First-principles data

crystal & symmetry & method & result \\
\hline
skutterudite Sn₃Ir₂S₃ & - & r2SCAN shifted to the HSE06 gap & static index of refraction (electronic only) 3.46; optical dielectric constant 11.9; RI at 589 nm 4.10; Δn (long-wavelength limit) 0.018; Δn(589 nm) 0.114; absorption threshold for vertical transitions at α = 1 μm⁻¹ 1.46 eV \\
K₃Co₂Cl₂F₅ & #44 & r2SCAN+U shifted to the HSE06 gap & static index of refraction (electronic only) 1.57; optical dielectric constant 2.47; RI at 589 nm 1.59; Δn (long-wavelength limit) 0.036; Δn(589 nm) 0.039; Vd 60 \\
La₃Gd₅O₁₂ & #24 & r2SCAN shifted to the HSE06 gap & static index of refraction (electronic only) 1.95; optical dielectric constant 3.82; RI at 589 nm 1.99; Δn (long-wavelength limit) 0.004; Δn(589 nm) 0.004; Vd 39 \\
GeN₂Br₂ & #12 & r2SCAN+rVV10 shifted to the HSE06 gap & static index of refraction (electronic only) 2.11; optical dielectric constant 4.45; RI at 589 nm 2.22; Δn (long-wavelength limit) 0.121; Δn(589 nm) 0.145; Vd 13 \\
(H₃O)UO₂(HSeO₃)(SeO₄) & #14 & r2SCAN+rVV10 shifted to the HSE06 gap & static index of refraction (electronic only) 1.75; optical dielectric constant 3.06; RI at 589 nm 1.78; Δn (long-wavelength limit) 0.076; Δn(589 nm) 0.083; Vd 38 \\
NiCoPuO6 & P-31c & r2SCAN+U shifted to the HSE06 gap & static index of refraction (electronic only) 2.65; optical dielectric constant 7.05; RI at 589 nm 2.97; Δn (long-wavelength limit) 0.268; Δn(589 nm) 0.276; absorption threshold for vertical transitions at α = 1 μm⁻¹ 2.27 eV \\
Rb₂Ac₂PaS₆ & #12 & r2SCAN+rVV10 shifted to the HSE06 gap & static index of refraction (electronic only) 2.02; optical dielectric constant 4.10; RI at 589 nm 2.15; Δn (long-wavelength limit) 0.145; Δn(589 nm) 0.244; absorption threshold for vertical transitions at α = 1 μm⁻¹ 2.24 eV \\
Cs2SnSbH & P21/m & r2SCAN+rVV10 shifted to the HSE06 gap & static index of refraction (electronic only) 2.56; optical dielectric constant 6.57; RI at 589 nm 3.19; Δn (long-wavelength limit) 0.569; Δn(589 nm) 1.380; absorption threshold for vertical transitions at α = 1 μm⁻¹ 1.44 eV \\
K₂SrCdSb₂ & #26 & r2SCAN+rVV10 shifted to the HSE06 gap & static index of refraction (electronic only) 3.01; optical dielectric constant 9.05; RI at 589 nm 3.78; Δn (long-wavelength limit) 0.128; Δn(589 nm) 0.431; absorption threshold for vertical transitions at α = 1 μm⁻¹ 1.02 eV \\
KVI4 & P-1 & r2SCAN+U+rVV10 shifted to the HSE06 gap & static index of refraction (electronic only) 2.23; optical dielectric constant 4.99; RI at 589 nm 2.13; Δn (long-wavelength limit) 0.285; Δn(589 nm) 0.346; absorption threshold for vertical transitions at α = 1 μm⁻¹ 1.64 eV \\
SrAl₃CmO₇ & #35 & r2SCAN shifted to the HSE06 gap & static index of refraction (electronic only) 1.74; optical dielectric constant 3.02; RI at 589 nm 1.76; Δn (long-wavelength limit) 0.030; Δn(589 nm) 0.032; Vd 56 \\
Na₂NbSe₃ & #2 & r2SCAN shifted to the HSE06 gap & static index of refraction (electronic only) 2.92; optical dielectric constant 8.51; RI at 589 nm 3.39; Δn (long-wavelength limit) 0.426; Δn(589 nm) 0.908; absorption threshold for vertical transitions at α = 1 μm⁻¹ 1.27 eV \\
HfH₂Te & #160 & r2SCAN shifted to the HSE06 gap & static index of refraction (electronic only) 3.95; optical dielectric constant 15.6; RI at 589 nm 3.78; Δn (long-wavelength limit) 0.569; Δn(589 nm) 0.903; absorption threshold for vertical transitions at α = 1 μm⁻¹ 1.32 eV \\
WO(PO₄) & #70 & r2SCAN+U shifted to the HSE06 gap & static index of refraction (electronic only) 2.11; optical dielectric constant 4.43; RI at 589 nm 2.08; Δn (long-wavelength limit) 0.237; Δn(589 nm) 0.099; absorption threshold for vertical transitions at α = 1 μm⁻¹ 1.29 eV \\
NH₄Sc(NH₃)F₄ & #5 & r2SCAN+rVV10 shifted to the HSE06 gap & static index of refraction (electronic only) 1.49; optical dielectric constant 2.21; RI at 589 nm 1.50; Δn (long-wavelength limit) 0.032; Δn(589 nm) 0.033; Vd 82 \\
InV₂O₆ & #5 & r2SCAN+U shifted to the HSE06 gap & static index of refraction (electronic only) 2.52; optical dielectric constant 6.36; RI at 589 nm 3.01; Δn (long-wavelength limit) 0.349; Δn(589 nm) 0.636; absorption threshold for vertical transitions at α = 1 μm⁻¹ 1.99 eV \\
BaTiNiAs₂ & #119 & r2SCAN shifted to the HSE06 gap & static index of refraction (electronic only) 4.74; optical dielectric constant 22.5; RI at 589 nm 3.60; Δn (long-wavelength limit) 0.317; Δn(589 nm) 0.095; absorption threshold for vertical transitions at α = 1 μm⁻¹ 0.42 eV \\
Cs₂CeBi₂S₆ & #12 & r2SCAN+rVV10 shifted to the HSE06 gap & static index of refraction (electronic only) 2.45; optical dielectric constant 5.99; RI at 589 nm 2.67; Δn (long-wavelength limit) 0.274; Δn(589 nm) 0.432; absorption threshold for vertical transitions at α = 1 μm⁻¹ 2.41 eV \\
half-Heusler YNiBi & - & r2SCAN shifted to the HSE06 gap + SOC & static index of refraction (electronic only) 4.24; optical dielectric constant 17.9; RI at 589 nm 4.62; absorption threshold for vertical transitions at α = 1 μm⁻¹ 1.07 eV; calculated absorption onset relative to the band gap 0.85 eV; absorption threshold for vertical transitions at α = 10 μm⁻¹ 1.32 eV \\
Sr₂SiSe₂S₂ & #11 & r2SCAN+rVV10 shifted to the HSE06 gap & static index of refraction (electronic only) 2.23; optical dielectric constant 4.96; RI at 589 nm 2.32; Δn (long-wavelength limit) 0.013; Δn(589 nm) 0.022; Vd 19 \\
C10H16N4O2 & P-1 & r2SCAN+rVV10 shifted to the HSE06 gap & static index of refraction (electronic only) 1.68; optical dielectric constant 2.84; RI at 589 nm 1.71; Δn (long-wavelength limit) 0.248; Δn(589 nm) 0.277; Vd 37 \\
LuYN₂ & #166 & r2SCAN shifted to the HSE06 gap & static index of refraction (electronic only) 2.94; optical dielectric constant 8.66; RI at 589 nm 3.16; Δn (long-wavelength limit) 0.006; Δn(589 nm) 0.008; absorption threshold for vertical transitions at α = 1 μm⁻¹ 1.57 eV \\
YSCl & #59 & r2SCAN+rVV10 shifted to the HSE06 gap & static index of refraction (electronic only) 2.08; optical dielectric constant 4.31; RI at 589 nm 2.15; Δn (long-wavelength limit) 0.164; Δn(589 nm) 0.206; Vd 19 \\
Cs₂RbOsO₄ & #5 & r2SCAN shifted to the HSE06 gap & static index of refraction (electronic only) 1.93; optical dielectric constant 3.71; RI at 589 nm 2.00; Δn (long-wavelength limit) 0.249; Δn(589 nm) 0.263; absorption threshold for vertical transitions at α = 1 μm⁻¹ 1.87 eV \\
RbCoFeCl₆ & #5 & r2SCAN+U+rVV10 shifted to the HSE06 gap & static index of refraction (electronic only) 1.81; optical dielectric constant 3.26; RI at 589 nm 1.89; Δn (long-wavelength limit) 0.042; Δn(589 nm) 0.066; Vd 10 \\
C₄H₁₁NO₂ & #14 & r2SCAN+rVV10 shifted to the HSE06 gap & static index of refraction (electronic only) 1.57; optical dielectric constant 2.45; RI at 589 nm 1.58; Δn (long-wavelength limit) 0.006; Δn(589 nm) 0.005; Vd 73 \\
Sb₂OSe₂ & #12 & r2SCAN+rVV10 shifted to the HSE06 gap & static index of refraction (electronic only) 3.26; optical dielectric constant 10.6; RI at 589 nm 3.88; Δn (long-wavelength limit) 0.351; Δn(589 nm) 0.573; absorption threshold for vertical transitions at α = 1 μm⁻¹ 1.54 eV \\
C₇H₁₂Cl₃NO₄S & #2 & r2SCAN+rVV10 shifted to the HSE06 gap & static index of refraction (electronic only) 1.67; optical dielectric constant 2.79; RI at 589 nm 1.69; Δn (long-wavelength limit) 0.089; Δn(589 nm) 0.098; Vd 41 \\
BaNpS3 & Pnma & r2SCAN+rVV10 shifted to the HSE06 gap & static index of refraction (electronic only) 2.44; optical dielectric constant 5.95; RI at 589 nm 2.68; Δn (long-wavelength limit) 0.025; Δn(589 nm) 0.067; absorption threshold for vertical transitions at α = 1 μm⁻¹ 2.32 eV \\
Na₇NbP₄ & #31 & r2SCAN shifted to the HSE06 gap & static index of refraction (electronic only) 2.65; optical dielectric constant 7.05; RI at 589 nm 3.54; Δn (long-wavelength limit) 0.044; Δn(589 nm) 0.166; absorption threshold for vertical transitions at α = 1 μm⁻¹ 2.01 eV \\
MnZrCl₆ & #148 & r2SCAN+U+rVV10 shifted to the HSE06 gap & static index of refraction (electronic only) 1.98; optical dielectric constant 3.93; RI at 589 nm 2.05; Δn (long-wavelength limit) 0.017; Δn(589 nm) 0.023; Vd 20 \\
TiPN3 & Amm2 & r2SCAN shifted to the HSE06 gap & static index of refraction (electronic only) 2.46; optical dielectric constant 6.03; RI at 589 nm 2.69; Δn (long-wavelength limit) 0.364; Δn(589 nm) 0.549; absorption threshold for vertical transitions at α = 1 μm⁻¹ 2.34 eV \\